{"compound": "amorphous HfAl2O5 network", "system": "one triplet O2 molecule, at one cell's bottleneck, centred 1.74 Å from the nearest atom of the undisturbed glass, closest contact O to Al 1.92 Å", "method": "PBE0-D3(BJ) on r2SCAN+rVV10 geometries", "remark": "not checked against measurements; a learned potential made the glass; bonds of the glass change; the search can miss sites where the gas takes an electron or reacts; for the intact gas, which may also react with the glass; what the saddle joins is unconfirmed; the gas is partly an ion, which semilocal DFT favours; some of the gas's spin passes to the glass; one of the path's saddles is unconfirmed, so the barrier may be too low; a lower path may be missing; the top is approximate, as no saddle converged", "gas permeation barrier, taken as the maximum insertion energy along the easiest path through the glass with respect to the free gas [eV]": 4.80, "energy barrier for diffusion along the easiest path through the glass (highest point minus lowest-energy site) [eV]": 4.00}
{"compound": "SiOₓ (amorphous, x = 1.75, cell formula Si40O70)", "system": "one N2 molecule", "method": "r2SCAN on r2SCAN+rVV10 geometries", "remark": "not checked against measurements; the glass is a bond-switching model", "overall permeation barrier along the optimal minimum-energy path (MEP) through the glass, referenced to the isolated gas species (5-cell median) [eV]": 1.26, "overall diffusion barrier along the optimal minimum-energy path (MEP) through the glass, referenced to the lowest-energy site (5-cell median) [eV]": 1.36}
{"compound": "amorphous GeO2 network", "system": "one Ar atom, at one cell's bottleneck, in a ring of 7 Ge and 7 O atoms, centred 2.11 Å from the nearest atom of the undisturbed glass, closest contact Ar to O 2.73 Å", "method": "rev-vdW-DF2 on r2SCAN+rVV10 geometries", "remark": "not checked against measurements; a learned potential made the glass", "gas permeation barrier, taken as the maximum insertion energy along the easiest path through the glass with respect to the free gas [eV]": 0.83, "energy barrier for diffusion along the easiest path through the glass (highest point minus lowest-energy site) [eV]": 0.98}
{"compound": "amorphous MgAl2O4", "system": "one Ar atom, at one cell's bottleneck, in a ring of 4 Al, 1 Mg and 5 O atoms, centred 1.29 Å from the nearest atom of the undisturbed glass, closest contact Ar to Al 2.23 Å", "method": "r2SCAN+rVV10", "remark": "not checked against measurements; a learned potential made the glass; bonds of the glass change; a lower path may be missing", "gas permeation barrier, taken as the maximum insertion energy along the easiest path through the glass with respect to the free gas [eV]": 5.38, "energy barrier for diffusion along the easiest path through the glass (highest point minus lowest-energy site) [eV]": 3.59, "ZPE correction to the permeation barrier [eV]": 0.04}
{"compound": "amorphous TiSi2O6 network", "system": "one H2O molecule, at one cell's bottleneck, in a ring of 4 Ti, 6 Si and 10 O atoms, centred 2.05 Å from the nearest atom of the undisturbed glass, closest contact H to O 1.82 Å", "method": "r2SCAN+rVV10", "remark": "not checked against measurements; a learned potential made the glass; a lower path may be missing", "gas permeation barrier, taken as the maximum insertion energy along the easiest path through the glass with respect to the free gas [eV]": 0.05, "energy barrier for diffusion along the easiest path through the glass (highest point minus lowest-energy site) [eV]": 1.18, "ZPE correction to the permeation barrier [eV]": 0.11}
{"compound": "amorphous La2Si2O7 network", "system": "one triplet O2 molecule, at one cell's bottleneck, centred 1.75 Å from the nearest atom of the undisturbed glass, closest contact O to O 2.45 Å", "method": "r2SCAN+rVV10", "remark": "not checked against measurements; a learned potential made the glass; bonds of the glass change; the search can miss sites where the gas takes an electron or reacts; the barrier is only a lower bound for its path; a lower path may be missing", "gas permeation barrier, taken as the maximum insertion energy along the easiest path through the glass with respect to the free gas [eV]": 1.52, "energy barrier for diffusion along the easiest path through the glass (highest point minus lowest-energy site) [eV]": 1.79, "ZPE correction to the permeation barrier [eV]": 0.04}
{"compound": "methyl-terminated OSG (SiCOH) with Me/Si = 1.0 (Si22C22O33H66 cell)", "system": "one Kr atom, at one cell's bottleneck, centred 1.75 Å from the nearest atom of the undisturbed glass, closest contact Kr to H 2.79 Å", "method": "PBE0-D3(BJ) on r2SCAN+rVV10 geometries", "remark": "not checked against measurements; the glass is a bond-switching model; the barrier is only a lower bound for its path; one of the path's saddles is unconfirmed, so the barrier may be too low", "gas permeation barrier, taken as the maximum insertion energy along the easiest path through the glass with respect to the free gas [eV]": 0.29, "energy barrier for diffusion along the easiest path through the glass (highest point minus lowest-energy site) [eV]": 0.44}
{"compound": "amorphous MgSiO3 network", "system": "one N2 molecule, at one cell's bottleneck, centred 1.95 Å from the nearest atom of the undisturbed glass, closest contact N to O 2.28 Å", "method": "PBE0-D3(BJ) on r2SCAN+rVV10 geometries", "remark": "not checked against measurements; a learned potential made the glass; bonds of the glass change; a lower path may be missing", "gas permeation barrier, taken as the maximum insertion energy along the easiest path through the glass with respect to the free gas [eV]": 2.72, "energy barrier for diffusion along the easiest path through the glass (highest point minus lowest-energy site) [eV]": 2.45}